Computed values

r2SCAN gives C15 Al$_2$Pu an Al–Al nearest-neighbor distance of 2.77 Å and a nearest-neighbour Pu–Al distance of 3.25 Å.